Within r2SCAN meta-GGA, the monoclinic FeTi2S2Se2 (110) surface (space group No. 12) (slab thickness = 9.7 Å) (remark: doubtful) is found to have a γ_surf of 0.84 J m⁻². the wurtzite aluminum monophosphide (10-10) surface (slab thickness = 6.7 Å) was studied in MACE-MPA-0 (machine-learned potential), where its γ_surf equals 0.74 J m⁻². Within revPBE, the γ-molybdenum monocarbide (11-20) surface (space group No. 187) (slab thickness = 8.8 Å) (remark: doubtful: it includes the strain energy of another functional's geometry) is found to have a γ_surf of 3.17 J m⁻². The (11-20) surface of rhombohedral TiCrC2 (titanium chromium carbide) (space group No. 166) (slab thickness = 7.3 Å) was studied in MACE-MPA-0 (machine-learned potential), where its γ_surf equals 2.71 J m⁻². the scheelite-type yttrium vanadate (001) surface (slab thickness = 8.5 Å) was studied in PET-MAD-S 1.6 (machine-learned potential), where its γ_surf equals 0.83 J m⁻². Within PET-OMAD-S (machine-learned potential), the (100) surface of orthorhombic MgZn2Te3 (magnesium zinc telluride) (space group No. 44) (slab thickness = 6.5 Å) is found to have a γ_surf of 0.34 J m⁻². The (101) surface of Bi2O2Te (space group I4/mmm) (7.7 Å film) was studied in r2SCAN meta-GGA (remark: doubtful: it includes the strain energy of another functional's geometry), where its γ_surf equals 0.43 J m⁻². Within GGA-PBE, the orthorhombic WGeSi (001) surface (space group No. 63) (slab thickness = 9.3 Å) is found to have a γ_surf of 1.87 J m⁻². Within GGA-PBE, the (311) surface of Cu (copper) (slab thickness = 9.7 Å) (remark: doubtful: it includes the strain energy of another functional's geometry) is found to have a γ_surf of 1.49 J m⁻². As measured, Cu (Fm-3m) has a mean surface energy of 1.7 J/m² (approximate, solid-vapour). The (111) surface of cubic Fe (elemental iron) (space group No. 225) (slab thickness = 7.9 Å) was studied in r2SCAN meta-GGA (remark: doubtful), where its γ_surf equals 3.03 J m⁻². In the lab, Fe (δ, Im-3m) shows a mean surface energy of 1.91 J/m² (at melting point, in argon, zero creep). Within GGA-PBE, the (11-20) surface of PdCoOSe (space group R3m) (4.8 Å film) is found to have a γ_surf of 0.57 J m⁻². The (001) surface of B20 RuGe (space group P213) (4.8 Å film) was studied in GGA-PBEsol, where its γ_surf equals 1.54 J m⁻². Within GGA-PBEsol, the (100) surface of orthorhombic FeAlF5 (iron aluminum fluoride) (space group No. 71) (slab thickness = 3.6 Å) is found to have a γ_surf of 0.48 J m⁻². Within rigid-ion Morse (force field), the hexagonal gadolinium sesquioxide (0001) surface (space group No. 164) (slab thickness = 6.0 Å) is found to have a γ_surf of 0.55 J m⁻². The (100) surface of Ni3Fe (space group I4/mmm) (3.5 Å film) was studied in GGA-PBE, where its γ_surf equals 2.25 J m⁻². The (10-10) surface of trigonal W2Mo intermetallic (space group No. 164) (slab thickness = 7.7 Å) was studied in DFT-LDA (remark: doubtful: it includes the strain energy of another functional's geometry), where its γ_surf equals 4.09 J m⁻².